Calculated properties

ωB97M-V//ωB97X-D3(BJ) run on gaseous TaO⁻, anion of: tantalum monoxide finished: lowest-energy spin multiplicity = 3
GGA-PBEsol run on polar o-phase of ZrO2 (Pca2_1) with Ge substituting 6.25% of the cations and 1.56% of the O sites left vacant without charge compensation, stress-free, single Zr30Ge2O63 special quasirandom structure, collective polarization reversal through the nonpolar tetragonal intermediate (remark: not checked against measurements) finished: energy barrier for polarization reversal = 25.4 meV per formula unit, energy of the switched state relative to the initial state, with the dopant sites unchanged = 21.4 meV per formula unit, half the switched polarization along c = 43.6 μC cm⁻²
r²SCAN ΔSCF run on CuAu-type In0.5Ga0.5As, Zr-for-Ga substitution (Zr_Ga), In and Ga in alternate (001) planes (the real alloy is mostly random), charge +1, atom: In with 4 As at 2.62 to 2.65 Å, 4.2 Å from the defect (remark: such values missed their lab check, which had only other elements; one k-point can split like atoms by about 0.3 eV) finished: In 3d core-level shift relative to the perfect crystal = 0.25 eV, initial-state contribution to the In 3d core-level shift relative to the perfect crystal = 0.26 eV, ΔEB(In 3d) due to final-state effects (vs. the pristine host) = -0.01 eV
GGA-PBEsol run on isolated Ru adatom on Hf(0001) (remark: the same calculation in r2SCAN+rVV10 missed its lab check on barriers) finished: Ea for hopping along the fast-diffusion direction = 0.381 eV
r²SCAN+rVV10 run on acetic acid adsorbed on amorphous Si3N4 with 4.3 NH2 and 4.3 NH per nm², non-dissociative adsorption, θ = 0.86 nm⁻² (remark: one small patch, and a learned potential made the glass; the surface is metastable, as it has a lower form) finished: substrate deformation energy E_def,sub = 0.19 eV, E_def(adsorbate) = 0.41 eV, interaction energy between the deformed adsorbate and the deformed surface = -1.62 eV, nonlocal vdW term of the adsorption energy = -0.30 eV
LAK on r²SCAN geometries run on amorphous Ga-Zn oxide (Ga:Zn = 1:5), O atom (bonded to 4 Zn; 1.99 Å from the defect) at interstitial H (charge -1; as a hydroxyl; nearest metals Zn at 2.3 Å, Zn at 2.4 Å, Ga at 2.5 Å, Zn at 2.5 Å and Zn at 2.6 Å) (remark: such values missed their lab check; a learned potential made the glass; it may ionize in a larger cell; metals trap two of the electrons, and in HSE06 such forms are almost never as stable as charge +1; includes a lasting rearrangement of the glass) finished: ¹⁷O C_Q = -1.51 MHz
GGA-PBEsol run on tetragonal ZrO2 (P42/nmc) whose cation sites are 12.5% Gd and 6.25% Ti and whose O sites are 3.12% vacant for charge compensation, fully relaxed, single Zr26Gd4Ti2O62 SQS (remark: not checked against measurements; the tetragonal cell is distorted, and is tetragonal only on average; the cell is held, and may deform if free) finished: direction-averaged optical permittivity = 5.48
r²SCAN run on TiAlN2 (I41/amd), interstitial H (H_i), 1 bar H2 atmosphere, in the absence of compound formation (remark: not checked against measurements) finished: common logarithm of the equilibrium H-to-host atom ratio in solid solution at 100 °C = -39.2, common logarithm of the equilibrium H-to-host atom ratio in solid solution at 400 °C = -23.3, common logarithm of the equilibrium H-to-host atom ratio in solid solution at 800 °C = -15.9
HSE06 on r²SCAN geometries run on ZnSe (F-43m), H interstitial at the (111) coherent twin boundary, rotational twin, defect charge q = +1 (remark: not checked against measurements) finished: minimum segregation energy over sites in the planar fault, for the side of the polar fault on which the defect has the lower energy, negative if bound to the fault = -0.010 eV, dopant segregation energy at the most favorable site near the fault, taken from the side of the polar fault with the lower dopant energy, negative values meaning segregation is favored = -0.047 eV
RPBE on r²SCAN+rVV10 geometries run on single Mo atom on Se-deficient freestanding monolayer 1T-HfSe2, with a closest pair of Se atoms removed from the top and bottom surfaces (remark: the same calculation in r2SCAN+rVV10 missed its lab check; includes a lasting relaxation of the sheet; the empty opening is metastable) finished: Eb at the lowest-energy site, relative to the free atom (positive = bound) = 3.43 eV, most favourable site energy, adatom on the perfect sheet taken as zero = -0.59 eV
HSE06 run on trigonal LiNbO3, As-for-Nb substitution (As_Nb) (remark: the carriers may be the host's own; a charge may not be stable; the host's gap is unsure) finished: (2+/4+) transition level above the valence band = 1.41 eV, (2+/4+) transition level below the conduction band = 3.82 eV, (0/2+) transition level above the valence band = 1.43 eV, (0/2+) transition level below the conduction band = 3.80 eV
r²SCAN run on a-InGaZnO4, Zn atom (bonded to 4 O; 3.66 Å from the defect) at interstitial H (charge +1; as a hydroxyl; nearest metals In at 2.6 Å, In at 2.6 Å, In at 2.8 Å, Ga at 3.3 Å and In at 3.3 Å) (remark: such values missed their lab check; a learned potential made the glass) finished: electric quadrupole interaction constant C_Q(⁶⁷Zn) = -29.6 MHz, electric field gradient asymmetry parameter = 0.76
PBE0-D3(BJ) run on gas-phase reaction SiH2(NHtBu)2 → SiH(NHtBu)2 + H finished: ΔH_diss(298 K) of the bond = 370.4 kJ mol⁻¹, ΔS(298 K, 1 bar) for the reaction = 123 J/(mol K)
PBEsol + Boltzmann transport with a constant mean free path run on Sc5Pd4Si6 (Immm), r²SCAN geometry, a < b < c setting (remark: the same calculation in r2SCAN missed its lab check; so anisotropic that a polycrystal's value can lie far from the mean) finished: 295 K ordinary Hall coeff. (low field, B along a, − for electrons, + for holes) = -8.27 ×10⁻¹⁰ m³/C, 295 K ordinary Hall coeff. (low field, B along b, − for electrons, + for holes) = 4.54 ×10⁻¹⁰ m³/C, 295 K low-field ordinary Hall coefficient (B along c, electrons negative, holes positive) = 14.7 ×10⁻¹⁰ m³/C, ordinary RH at 295 K (low-field limit, directional average, negative if electron-like) = 3.64 ×10⁻¹⁰ m³/C
RPBE run on CsCl-type NiAl Σ3 (55-1)/(117)[1-10] asymmetric tilt grain boundary (remark: not checked against measurements; a lower structure may exist) finished: work of separation into two free surfaces = 2.99 J/m2
ωB97M-V//ωB97X-D3(BJ) run on I atom elimination from WO2I2 upon gas-phase electron capture to leave the WO2I⁻ anion (remark: not checked against measurements; includes a large, rough spin-orbit shift; spin-contaminated) finished: thermodynamic energy threshold E_thr at 0 K = 0.40 eV
r²SCAN+rVV10//PBE0-D3(BJ) run on the gas-phase reaction Al(CH2CHCH2)(N(CH3)2)2 → Al(N(CH3)2) + CH3N(CH3)CH2CHCH2 (remark: not checked against measurements) finished: ΔrH(298 K) = 231.2 kJ mol⁻¹
r²SCAN+rVV10 run on pristine p(2×2)-reconstructed Si(100) with buckled dimers, As atom (in AsH2; bonded to 2 H, and to Si of the surface) of reacted AsH3 (split into AsH2 (on Si) and H (on Si)), at a coverage of 0.85/nm² (remark: other products may be lower) finished: shortest As–H bond length = 1.52 Å, maximum bond distance r_max(As–H) = 1.53 Å, As–Si(surf) bond length = 2.38 Å, height along the surface normal, measured from the adsorbate-free slab's topmost heavy atom = 1.9 Å
harmonic transition-state theory on optB88-vdW//rev-vdW-DF2 run on CH3CH2C* dissociation to CH3CHC* and H* on Mo/Si-terminated t-MoSi2(110) (remark: the same calculation in rev-vdW-DF2 missed its lab check on barriers) finished: log10 of the rate constant of the forward reaction in s⁻¹ at 200 °C = 7.1, log10 of the rate constant of the forward reaction in s⁻¹ at 300 °C = 8.0, log10 of the rate constant of the forward reaction in s⁻¹ at 400 °C = 8.7, log10(k_rev/s⁻¹) at 300 °C, per site at unit coverages = 9.9
HSE06 run on Mg on W's site in free-standing monolayer 2H-WS2 (remark: such sites, shapes and spins missed their lab check) finished: total spin moment, charge state +1 = 1 Bohr magnetons, nearest-neighbor Mg–S distance in charge state +1 = 2.50 Å, Bader charge on Mg (q = +1) = 1.68 e, nearest-neighbor Mg–S distance in charge state 0 = 2.51 Å, Bader charge on Mg (q = 0) = 1.68 e, total spin moment, charge state -1 = 1 Bohr magnetons
r²SCAN run on Heusler ScCu2In (remark: not checked against measurements) finished: squared Drude plasma energy = 24.8 eV²
GGA-PBEsol run on δ-AuSn, at the r2SCAN equilibrium geometry finished: (ρ₀λ)_a, constant mean free path = 10.5 ×10⁻¹⁶ Ω m², ρ₀λ product along c (constant mean free path approximation) = 12.4 ×10⁻¹⁶ Ω m², ρ×λ figure of merit (constant mean free path, from the isotropic average of the conductivity tensor) = 11.1 ×10⁻¹⁶ Ω m²
B2GP-PLYP-D3(BJ)//ωB97X-D3(BJ) run on e + SiHBrI → Br + SiHI+ + 2e (dissociative ionization, gas phase) (remark: not checked against measurements) finished: thermodynamic energy threshold E_thr at 0 K = 11.32 eV
RPBE//r²SCAN+rVV10 run on bare Ru(0001), reaction Si(OH)(OtBu)3 → Si(OH)(OtBu)2* + OtBu* (Si(OH)(OtBu)3 = tris(tert-butoxy)(hydroxy)silane), 1.01 nm² cell (remark: not checked against measurements) finished: adsorbed-product state energy with respect to the isolated reactants (with annealing of the surface) = 1.05 eV
r²SCAN+rVV10 run on MoSe2/WSe2/MoSe2 trilayer with AbA BcB AbA stacking (bottom to top), atomic planes listed from the bottom, A/B/C for anions, layers strained to share one in-plane unit cell (remark: not checked against measurements) finished: separation of the closest atomic planes of layers 1 and 2 (numbered bottom to top) = 3.270 Å, separation of the closest atomic planes of layers 2 and 3 (numbered bottom to top) = 3.270 Å
ωB97M(2)//PBE0-D3(BJ) run on gas-phase reaction AsMe2(iPr) → AsMe2 + iPr finished: ΔH_diss(298 K) of the bond = 261.5 kJ mol⁻¹
GGA-PBEsol run on Pd 2-mer on monolayer hexagonal BN, lowest-energy geometry found, no chemical reaction with the support (remark: the same calculation in r2SCAN+rVV10 missed its lab check) finished: per-atom dissociation energy of the supported cluster into isolated adatoms = 0.27 eV, E_(N−1) + E1 − EN (adsorbed clusters and isolated adatom) = 0.54 eV, E/atom above the bulk metal = 2.82 eV, average energy per atom needed to remove all atoms of the cluster from the surface to vacuum as free atoms = 1.63 eV
transition-state theory on ωB97M-V//r²SCAN+rVV10 run on α-cristobalite SiO2(101) with 4.9 single Si-OH groups per nm², reaction O-Hf(C5H5)(NMe2)2* + H2S → O-Hf(C5H5)(NMe2)(SH)* + HNMe2 (co-reactant's ligand exchange; following O-H* + HfCp(NMe2)3 → O-Hf(C5H5)(NMe2)2* + HNMe2; the grafted Hf is bonded to one O of the surface), in-plane supercell area 1.63 nm² (remark: r2SCAN+rVV10 missed its lab check on barriers; a lower path may exist) finished: log10(rate/s⁻¹) per free site from the gas at 1 Torr, 100 °C = -2.0, log10(rate/s⁻¹) per free site from the gas at 1 Torr, 200 °C = -1.0, log10(rate/s⁻¹) per free site from the gas at 1 Torr, 300 °C = -0.3, log10(rate/s⁻¹) per free site from the gas at 1 Torr, 400 °C = 0.2, lg(k/s⁻¹), adsorbed state → TS, at 100 °C = 3.5, lg(k/s⁻¹), adsorbed state → TS, at 200 °C = 5.4
r²SCAN+rVV10 run on clean CoSi2(111) surface with Si–Co–Si trilayer termination, surface Si atom (bonded to 3 Co and 2 Si, and to N and Sn of the adsorbate; 0.1 Å above the adsorbate-free surface's top heavy atom) beside intact adsorbed Sn(NMe2)4, at a coverage of 0.91/nm² (remark: partly dissociated, with a bond stretched by over 18%; at best metastable, as a reacted form is lower) finished: shortest Si–Co bond length = 2.25 Å, maximum bond distance r_max(Si–Co) = 2.33 Å, smallest bond length d(Si–Si) = 2.51 Å, maximum Si–Si bond length = 2.58 Å, Si–N bond length to the adsorbate = 1.86 Å, Si–Sn bond length to the adsorbate = 2.88 Å
rev-vdW-DF2 run on SiCl2F2(ads) on TaSi2(10-12) with Si termination finished: ΔZPE_ads = 0.02 eV, total net Bader charge summed over the adsorbate atoms = -0.05 e, work-function difference between the surface with and without the adsorbate, one adsorbate per 1.53 nm² = 0.03 eV, largest harmonic frequency of the adsorbed species = 941 cm-1
RPBE + defect scattering theory run on NiSi (Pnma), Ir-for-Si substitution (Ir_Si) (remark: not checked against measurements) finished: Tr(Δρ0)/(3c) (c → 0) = 26.8 μΩ cm per at.%
r²SCAN run on ruthenium interstitial in amorphous La2Si2O7, q = +4 e, Fermi level in mid-gap, arithmetic mean over the global-minimum sites of the cells (remark: not checked against measurements; a learned potential made the glass) finished: dissolution energy relative to bulk Ru = 4.93 eV, solution energy relative to an isolated Ru atom = -1.34 eV